We ran PBEsol on HfNbN₂ in P6̄m2 (SL with (m, n) = (1, 1)) and found that its density of states within about 0.4 eV of the Fermi level is 0.346 states/eV per atom, its shear modulus (Hill average) is 175.6 GPa, its Young's modulus (Hill average) is 442.1 GPa, its highest zone-centre vibration of the computed cell is 650.5 cm⁻¹, its Drude plasma energy (mean over directions) is 4.394 eV and its Drude plasma energy (in the basal plane) is 3.681 eV.
When Ga₂SnPbSe₂ in R3m is calculated with r2SCAN+rVV10 (remark: doubtful: the cells may differ in a second way, such as a distortion that only some of them made, so their differences needn't come from the stated change; without LO-TO splitting), the top optical phonon is 269 cm-1.